Calculated properties

When an O atom (bonded to 2 Ga and 1 Zn; 3.86 Å from the defect) at an O vacancy holding two H (charge 0; as two H on metals; the missing O was bonded to 3 Ga; nearest metals Ga at 1.8 Å, Ga at 2.1 Å, Ga at 2.2 Å, Ga at 3.1 Å and Zn at 3.4 Å) in amorphous gallium-zinc oxide (5:1 Ga:Zn) is calculated with r²SCAN (remark: such values missed their lab check; a learned potential made the glass), the ¹⁷O QCC (C_Q) is 5.88 MHz and the EFG tensor asymmetry is 0.55.
We ran HSE06 on r2SCAN geometries on an O atom (bonded to 2 In and 1 Ga at 1.83 to 2.16 Å) in amorphous indium-gallium oxide (1:2 In:Ga) (defect-free, quenched sample 6) (remark: such values missed their lab check; a learned potential made the glass) and found that its ¹⁷O QCC (C_Q) is 4.30 MHz.
When an N dangling bond (backed by three Ga) with added F near the interface of Al2O3 on Al0.25Ga0.75N(0001) (1.2 Å into the Al0.25Ga0.75N from interface 2, the N face, (000-1), of Al0.25Ga0.75N against Al2O3) is calculated with HSE (remark: one site in one model; the site was built around H, so may be tight; a lower structure may be missing; the passivant doesn't stay bonded at the defect; the defect moves or rebonds away from this site; its depth differs with its charge; not checked against measurements), the binding energy with respect to atomic F (positive = exothermic binding), q = -1 → -1 is 2.87 eV, the BE w.r.t. free F atom (positive = bound, midgap EF in Al₀.₂₅Ga₀.₇₅N) is 2.87 eV and the Eb vs. free F atom (EF = Ec of Al₀.₂₅Ga₀.₇₅N, > 0 if bound) is 4.65 eV.
We ran B3LYP-D4/C-PCM on the first TS in the aqueous-phase, H₃PO₄-promoted hydrolysis of the Si-Ge bond of SiGe modeled as the cluster Si(OH)₃-GeH₃ (3 further explicit waters, etchant at 1 mol/L, associative path; at this point: Si-O forms) and found that its Si–Ge distance to the leaving group is 2.387 angstrom, its imaginary frequency magnitude is 67 1/cm, its silicon–oxygen separation along the forming bond is 2.236 angstrom and its bond angle between the attacking and departing groups is 81 deg.
We ran transition-state theory on r2SCAN+rVV10 with PBEsol's prefactor on an adsorbed Co monomer on a pseudomorphic Ti double layer on Ta(110) (remark: not checked against measurements; functionals disagree on its spin; the added element's arrangement is assumed; the prefactor is assumed, and may be tenfold off) and found that its rate constant kex(25 °C) per path for exchange with a surface atom is 0.15 s⁻¹, its rate constant kex(100 °C) per path for exchange with a surface atom is 66 s⁻¹, its rate constant kex(250 °C) per path for exchange with a surface atom is 70000 s⁻¹ and its rate constant kex(400 °C) per path for exchange with a surface atom is 3.3e+06 s⁻¹.
When the removal of one surface atom as GaBr3(g) on GaN(0001), with NH2 on three in four of the top Ga atoms and NH3 on the rest, after replacing 2.9 NH2 per nm² by Br (1.05 nm² cell) is calculated with rev-vdW-DF2//r2SCAN+rVV10 (remark: not checked against measurements; a rebuilt layer, which a real surface needn't reach; an upper bound; the polar slab has an unscreened field), the lowest-energy removal cost among the sites examined, any ligands taken off the surface is 5.45 eV.
When an O atom (bonded to 2 In and 1 Zn; to 3 In and 1 Zn without the defect; 1.89 Å from the defect) at an O vacancy (charge +2; the missing O was bonded to 2 In and 1 Zn; nearest metals In at 2.1 Å, Zn at 2.4 Å, In at 3.0 Å, Zn at 3.0 Å and In at 3.2 Å) in amorphous In-Zn oxide (In:Zn = 2:1) is calculated with r²SCAN (remark: not checked against measurements; a learned potential made the glass; includes a lasting rearrangement of the glass; without the cell's charged background, about 0.2 eV higher per unit of positive charge; with the core hole its sign may differ), the initial-state O 1s core-level binding energy shift relative to the O average in the defect-free film is -0.01 eV and the initial-state O 1s core-level binding energy shift relative to the same atom in the defect-free structure is -0.16 eV.
We ran PBE0-D3(BJ)/SMD//B3LYP-D4 with 12 explicit outer waters on the aqueous equilibrium [Ru(SO4)(H2O)5] + SO4²⁻ ⇌ [Ru(SO4)2(H2O)4]²⁻ + H2O (ligand, in any protonation state: sulfate) (remark: the same calculation in ωB97M-V/SMD missed its lab check; the method's mean absolute error on like measurements is 3.3 log units) and found that its log10 K_assoc at T = 25 °C is 2.5.
We ran BEEF-vdW on rev-vdW-DF2 geometries on an ordered monolayer of the amine C4H11N (R-NH2 → RNH2*, R = butyl) on bare TiN(100) (3.2 molecules per nm², 2 per cell) (remark: not checked against measurements) and found that its average reaction energy per adsorbate (uncoated surface and gas as reference, negative = favourable) is -0.84 eV and its work function Φ of the uncoated substrate is 3.15 eV.
When the reaction Na-O + NH3 → Na-NH2 + H-O of one molecule with one Na-O bond in amorphous phase of Na₂Si₂O₅ (mean over 3 typical bonds) is calculated with r2SCAN on r2SCAN+rVV10 geometries (remark: barely checked against measurements; a learned potential made the glass; probably about 0.2 eV too low, to judge by coupled cluster on molecules; the search is unsure in glasses with a metal; many such bonds gave no path; at some sites the attacked bond doesn't fully break; a higher saddle may lie on the way; at some sites it includes a lasting rearrangement of the glass), the E(TS) − E(free molecule) − E(empty glass) is 1.96 eV.
We ran HSE06 on r2SCAN+rVV10 geometries on hexagonal 2H-WSe₂ (P63/mmc) with Se sites 2.08% occupied by Si (6.7×10²⁰ dopants/cm³) (bulk layered crystal, periodic array of neutral dopants, at the undoped r2SCAN+rVV10 lattice, no spin-orbit coupling) (remark: not checked against measurements) and found that its computed mean energy of the Si p in-gap level relative to the valence band maximum is 1.09 eV, its computed Si p in-gap band minimum above the valence-band edge is 1.07 eV, its computed upper bound of the Si p-derived gap state, referenced to the valence band edge is 1.16 eV, its occupied fraction of the Si p-like level inside the energy gap is 0.0 % and its Si p gap level, fraction on Si is 27 %.
When an ordered monolayer of the phosphonic acid C7H9O3P (R-PO(OH)2 → RPO3H* + ½ H2, R = benzyl) on bare NiAl(110) (3.46 molecules per nm², 2 per cell) is calculated with rev-vdW-DF2 (remark: this kind of calculation missed its lab check; such changes were mostly too negative), the overlayer-induced change in work function ΔW is -1.45 eV.
When disilicon dinitride oxide (Si₂N₂O) (Cmc2₁) (sinoite structure, axes c < b < a, in tension along [010], other stresses relaxed) is calculated with r²SCAN, the elastic modulus E in the small-strain limit is 228 GPa.
We ran r²SCAN on B/La co-doped rocksalt AlN with 4.17% B and 4.17% La on the cation sites (stress-free, one quasi-random Al44B2La2N48 cell) (remark: not checked against measurements) and found that its unit-cell edge length a is 4.133 angstrom.
We ran HISS on an O vacancy near the (11̄00)-oriented 4H-SiC/SiO₂ interface (5.5 Å into the amorphous SiO2 from interface 1, at a site bonded to 2 Si, Fermi level at the VBM of 4H-SiC, against O2 molecules) (remark: one site in one model; not checked against measurements) and found that its formation energy (q = +2) is 4.77 eV, its formation energy (q = +1) is 5.92 eV and its formation energy (q = 0) is 6.54 eV.
We ran r²SCAN on an O atom (bonded to 1 Ga and 3 Zn; 3.33 Å from the defect) at interstitial H (charge +1; as a hydroxyl; nearest metals Zn at 2.4 Å, Zn at 2.5 Å, Zn at 2.5 Å, Ga at 3.0 Å and Zn at 3.0 Å) in amorphous gallium-zinc oxide (1:1 Ga:Zn) (remark: not checked against measurements; a learned potential made the glass; without the cell's charged background, about 0.2 eV higher per unit of positive charge; with the core hole its sign may differ) and found that its initial-state O 1s core-level binding energy shift relative to the O average in the defect-free film is 0.49 eV and its initial-state O 1s core-level binding energy shift relative to the same atom in the defect-free structure is 0.33 eV.